Simulation summary

Q: What does HSE06 on r2SCAN+rVV10 geometries give for perovskite-structured KTaO$_{3}$ ((001) film at -2% biaxial strain, space group P4mm) (remark: not checked against measurements)?
A: The calculated band gap E$_{g}$ is 3.75 eV.

Task: estimate the ωB97X-D3(BJ) result for gaseous WO2(OiPr)2⁻ (doublet, anion of: diisopropoxodioxotungsten).
Answer: vibrational zero-point energy 5.501 eV

Task: estimate the LAK on r2SCAN geometries result for a Zn atom (neighbours O at 1.98, 2.06, 2.09 and 2.19 Å; H at 1.81 Å; nearest metal In at 3.15 Å; 1.81 Å from the defect) at interstitial H (charge -1; as H on metal; nearest metals Zn at 1.8 Å, In at 1.9 Å, Ga at 2.9 Å, Zn at 3.1 Å and In at 3.1 Å) in In-Ga-Zn oxide (amorphous, 3:2:1 metal atomic ratio) (remark: such values missed their lab check; a learned potential made the glass; usually not the lowest form at this charge; the sign means little, as η is near 1).
Answer: electric quadrupole interaction constant C_Q(⁶⁷Zn) 6.2 MHz and quadrupole asymmetry parameter η 0.97

Task: estimate the optB88-vdW//rev-vdW-DF2 result for SiH$_{2}$N(CH$_{3}$)$_{2}$* → N(CH$_{3}$)$_{2}$* + SiH$_{2}$* on Si-terminated IrSi(011) (b < a < c) (remark: the same calculation in rev-vdW-DF2 missed its lab check).
Answer: transition-state energy relative to the adsorbed reactant 0.51 eV